strontium zinc fluoride (SrZn2F6) in C2/m, No. 12 by r2SCAN+D3(BJ)-ATM => theoretical width of the largest electronic gap close to EF 5.194 eV, theoretical energy separation between the highest filled and lowest empty states 5.194 eV
Cd6SeTe5 in R3, No. 146, Cu_Cd (site 4 of 4), 1 in 12 by HSE06 hybrid DFT (remark: doubtful: a missing or small moment may come from starting with too little spin, or none) => theoretical width of the largest electronic gap close to EF 1.284 eV, total magnetic moment per cell 0.000 μB, maximum site-projected spin moment 0.000 μB
cadmium zinc telluride (CdZn3Te4) in P-4m2, No. 115, Bi_Te (next to 2 Cd and 2 Zn), 1 in 16 by HSE06 hybrid DFT => theoretical width of the largest electronic gap close to EF 1.216 eV, theoretical energy separation between the highest filled and lowest empty states 0.000 eV
BiInO3 in Pnma, Tl substituting for In, 12.5% Tl by DFT (PBEsol) => theoretical width of the largest electronic gap close to EF 2.042 eV, theoretical energy separation between the highest filled and lowest empty states 2.042 eV